Computed values

- amorphous form of InGaZnO4, O atom (bonded to 1 In and 2 Ga; 3.23 Å from the defect) at an O vacancy holding one H (charge +1; as H on metal; the missing O was bonded to 2 In and 1 Zn; nearest metals In at 2.0 Å, In at 2.2 Å, Zn at 2.6 Å, Ga at 3.4 Å and Ga at 3.6 Å): LAK on r2SCAN geometries (remark: such values missed their lab check; a learned potential made the glass; includes a lasting rearrangement of the glass) electric quadrupole coupling constant C_Q of the O-17 nucleus 4.98 MHz